Calculated properties

formula	system	method	remark	result
OZn	Pb substituting for Zn (Pb_Zn), neutral	PBEsol (partly with r²SCAN force constants) + T-matrix	not checked against measurements	minimum resonant phonon-scattering frequency, sharp or broad, from the phase shifts δ(ω) 1.3 THz
Ni(Me-amd)2 adsorbed on Ni/Si-terminated NiSi(010) (axes b < a < c)	Me-amd: N,N'-dimethylacetamidinate	detailed balance with unit sticking on rev-vdW-DF2	this method missed its lab check on binding energies; the surface itself rearranges; some starts fell apart, so it may be short-lived	desorption rate constant at 200 °C, log10(k/s⁻¹) -30.0; desorption rate constant at 300 °C, log10(k/s⁻¹) -21.0; desorption rate constant at 400 °C, log10(k/s⁻¹) -14.7